Calculated properties

formula & space group & case & functional & remark & magnetic moment per atom [Bohr magnetons per atom] \\
\hline
LaCmCl6 & P-6, No. 174 & - & BLYP+U & - & 0.88 \\
CrSb3Se8 & R-3m, No. 166 & - & r2SCAN+rVV10 & - & 0.18 \\
CrRh2Te4 & C2/m & (110) surface, 11.3 Å film & r²SCAN & - & 0.57 \\
TiVO4 & C2221 & (110) surface, 4.6 Å film & HSEsol & - & 0.17 \\
BaF8Sn2V(010) & P-1, No. 2 & slab thickness = 5.5 Å & PBEsol & - & 0.25 \\
GaS8Ti2V2(110) & Imm2, No. 44 & slab thickness = 4.8 Å & r²SCAN & - & 0.38 \\
Co4Ni5 & I4/mmm & (001) surface, 6.9 Å film & PBEsol & - & 1.17 \\
AuNi2Zn & - & (100) surface slab, ~8 Å thick, indexed on the ordered crystal's axes, outermost Au replaced by Pt & HSE06 & - & 0.48 \\
NiCuF6 & R-3 & (11-20) surface, 12.2 Å film & vdW-DF-cx & doubtful & 0.13 \\
AlCo6Fe5 & Immm, No. 71 & - & HSEsol & - & 2.08 \\
Ni5Pd4(100) & I4/mmm, No. 139 & slab thickness = 7.8 Å & PBEsol & - & 0.56 \\
orthorhombic barium vanadium sulfide(010) & - & slab thickness = 22.8 Å & PBEsol & - & 0.09 \\
Co3PdNi2 & P4/mmm & - & HISS & - & 1.28 \\
F4NiSr & - & (010) surface slab, ~7 Å thick, indexed on the ordered crystal's axes, outermost F replaced by Cl & r²SCAN & - & 0.33 \\
Ni5Pd(11-20) & P-6m2, No. 187 & slab thickness = 3.8 Å & HSE06 & - & 0.86 \\
CrP & I41md & (100) surface, 10.5 Å film & r²SCAN & - & 0.66 \\
HfNb2TiO8 & Cmm2 & (100) surface, 10.1 Å film & LDA & doubtful: the cells may differ in a second way, such as a distortion that only some of them made, so their differences needn't come from the stated change & 0.06 \\
Al7Co2Fe2(100) & C2/m, No. 12 & slab thickness = 8.9 Å & MVS & - & 0.62 \\
Fe8Si & I4/mmm & (101) surface, 9.3 Å film & rMS-RPBEl & - & 2.23 \\
Cu4MnPd4(100) & I4/mmm, No. 139 & slab thickness = 7.9 Å & r²SCAN & - & 0.50 \\
EuNiSi2(001) & Cmcm, No. 63 & slab thickness = 4.0 Å & r²SCAN & not the ground state & 1.86 \\
Co8Cu & I4/mmm, No. 139 & - & BEEF-vdW & - & 1.46 \\
Al5Co2Ni2Pt & - & (101) surface slab, film thickness ~8 Å, plane indexed on the ordered lattice & HSE06 & - & 0.38 \\
CoFe3Ge3Ni2 & Amm2, No. 38 & - & PBEsol & - & 0.81 \\
Co2Cu4Ni5 & Cm, No. 8 & - & PBEsol & - & 0.53 \\
Co2Cu2Al & R-3m & (10-11) surface, 6.6 Å film & HSE06 & - & 0.68 \\
NbMnRuIr & F-43m & (110) surface, 8.7 Å film & HSE06 & - & 1.10 \\
CoFe3Ni(11-20) & R3m, No. 160 & slab thickness = 6.1 Å & r²SCAN & not the ground state & 2.25 \\
neptunium tribromide (NpBr3) & P63/m, No. 176 & - & r²SCAN & - & 1.00 \\
Al5CuMn4(110) & P4/mmm, No. 123 & slab thickness = 5.8 Å & r²SCAN & - & 1.39 \\
H6K3Re(110) & Fm-3m, No. 225 & slab thickness = 9.0 Å & LDA & - & 0.07 \\
Co5Cu3Ni4 & Cm, No. 8 & - & BEEF-vdW & - & 0.85 \\